Calculated properties

RbSbSiO5 [Pna21] was studied in r2SCAN meta-GGA, where its magnetization M equals 0.00 μ_B/atom.

Li2BaEr4Te6 [R3m] was studied in r2SCAN meta-GGA, where its a* − b* equals 15.

Within r2SCAN meta-GGA, ordered GaSb0.75As0.25 [I-42m, no. 121] is found to have a heat of formation of -0.28 eV atom⁻¹.

Mo2Ta [I4/mmm, no. 139] was studied in r2SCAN meta-GGA, where its calculated density equals 12.64 g/cm^3, its decomposition energy (negative if stable) equals -7 meV atom⁻¹, its energy of cohesion equals 6.59 eV atom⁻¹ and its density of states at the Fermi level equals 0.37 per eV per atom.

CaGe(BO3)2 [R-3] was studied in r2SCAN meta-GGA, where its volume per atom equals 10.0 Å³/atom.

A (0001) slab of Mn3Pt [P6_3/mmc, no. 194] was studied in r2SCAN meta-GGA, where its surface energy γ equals 1.62 J m⁻².

Within r2SCAN meta-GGA, a (011) slab of O2Rb2 [Immm, no. 71] is found to have a surface energy γ of 0.17 J m⁻².

ordered Hf1.5Zr1.5N4 [Pmmn, no. 59] was studied in HSE06 hybrid DFT, where its volume per atom equals 12.0 Å³/atom.

AgMg2ScS4 [Cmmm] was studied in HSE06 hybrid DFT, where its calculated minimum vertical gap between the valence and conduction bands equals 2.79 eV and its calculated band gap with SOC equals 2.66 eV.

La2MgSnO6 [P21/c] was studied in HSE06 hybrid DFT, where its volume per atom equals 12.9 Å³/atom.

Hf3Ta7C6 [R-3m] was studied in r2SCAN meta-GGA, where its calculated density equals 14.22 g/cm^3, its decomposition energy (negative if stable) equals 22 meV atom⁻¹, its energy of cohesion equals 8.32 eV atom⁻¹ and its density of states at the Fermi level equals 0.16 per eV per atom.

AlSiAsO5 [C2/c] was studied in r2SCAN meta-GGA, where its shear modulus μ equals 49 GPa and its Young's modulus equals 120 GPa.

Within r2SCAN's bands fitted to HSE06's (with spin-orbit coupling), Ag2SiTe4Zn [I-4, no. 82] (temperature: 600, bands: hse06, carriers: holes, doping: 19) is found to have an E_CBM − E_VBM of the bands used (HSE06+SOC) of 1.33 eV.

Within HSE06 hybrid DFT, Mg6ZrS8 [Cmmm] is found to have a magnetization M of 0.00 μ_B/atom.

Within r2SCAN+rVV10, In4S3Se2 [C2/m, no. 12] is found to have a reflectance contrast between polarisations at 555 nm of 6 points.

SeSi [Cmc2_1, no. 36] was studied in r2SCAN+D4, where its calculated minimum vertical gap between the valence and conduction bands equals 0.70 eV.

Mg3BiN [P63/mmc] was studied in r2SCAN meta-GGA, where its volume per atom equals 17.2 Å³/atom.

Within r2SCAN meta-GGA, a (101) slab of IrRhSb2TaY [I2_12_12_1, no. 24] is found to have a surface energy γ of 1.67 J m⁻².

Hf2(CN2)F6 [P4/mbm] was studied in r2SCAN meta-GGA, where its heat of formation equals -2.96 eV atom⁻¹.

Within r2SCAN+rVV10, Br5GaSn2 [I4/mcm, no. 140] is found to have a heat of formation of -0.74 eV atom⁻¹.

Within a photodiode's simulation (drift-diffusion, with HSE06's gap and AMSET on r2SCAN's bands), Cl3CsGe [P2_1/c, no. 14] (remark: for evenly absorbed light, since the calculation absorbs none) is found to have a bandwidth (BW) as a photodiode of 3.29 GHz and a saturation photocurrent per unit area of 1237.3 A/cm².

Ba2CoO6Sr [P-1, no. 2] was studied in r2SCAN+U, where its K0 equals 62 GPa.

BF3KO [P-1, no. 2] was studied in HSE06 hybrid DFT, where its calculated band-gap energy equals 6.75 eV.

HfN3ORb2Ta [Pbca, no. 61] was studied in a learned potential, on a structure that the potential relaxed and DFT didn't, where its MLIP-relaxed volume (no DFT relaxation) equals 19.54 Å³/atom, its formation energy from a machine-learning potential on its own relaxed structure without DFT relaxation equals -1.458 eV atom⁻¹ and its energy relative to competing phases from a machine-learning potential, on a geometry optimized with the potential but not with DFT equals 64 meV atom⁻¹.